Calculated properties

Calculations on the initial uptake of (1,3-cyclohexadiene)(p-cymene)ruthenium with no inhibitor on amorphous WO3 (a proxy for native W oxide) versus amorphous SiO2 at OH surface densities of 4.1 and 4.1 nm⁻² respectively (precursor at 10 Pa) with transition-state theory on HSE06-D3(BJ)//r2SCAN+rVV10 (no better than guessing on published processes) (remark: r2SCAN+rVV10 missed its lab check on sticking probabilities; first steps on ideal surfaces, not a film's selectivity; one patch of a glass that a learned potential made; the limits are for a further step that takes 1 s or no time; the slab has a lower form; this approach missed its lab check on selectivity; uptake on SiO2 may be too low; uptake on oxidised W may be too low) yield a lower limit of log10 of the uptake rate on oxidised W over that on SiO2 (150 °C) of -13.4, a lower limit of log10 of the uptake rate on oxidised W over that on SiO2 (250 °C) of -10.5, a lower limit of log10 of the uptake rate on oxidised W over that on SiO2 (350 °C) of -8.5, a upper limit of log10 of the uptake rate on oxidised W over that on SiO2 (150 °C) of 0.2, a upper limit of log10 of the uptake rate on oxidised W over that on SiO2 (250 °C) of 3.0 and a upper limit of log10 of the uptake rate on oxidised W over that on SiO2 (350 °C) of 5.0.